Simulation summary

| Crystal | System | Theory | Remark | Result |
|---|---|---|---|---|
| GaN, layered hexagonal, buckling suppressed by constraint, In dopant on 33.3% of cation sites | Ga$_{32}$In$_{16}$N$_{48}$ SQS supercell, one configuration, coherent with wurtzite (0001) at +3% biaxial strain | r2SCAN+rVV10 | - | volume per cation 24.62 Å³; axial ratio c/a 1.454; average in-plane normal stress, (σ$_{1}$ + σ$_{2}$)/2, tension positive -4.4 GPa |
| HfF$_{4}$ + Al(C$_{2}$H$_{5}$)$_{3}$ → Hf(C$_{2}$H$_{5}$)F$_{3}$ + Al(C$_{2}$H$_{5}$)$_{2}$F (gas-phase ligand exchange) | - | PBE0-D3(BJ) on a saddle from the learned potential OrbMol-v2 | not checked against measurements; DFT didn't confirm this saddle | saddle-point electronic energy relative to the reactant asymptote on the singlet PES (step 1 of 2) -91.1 kJ/mol |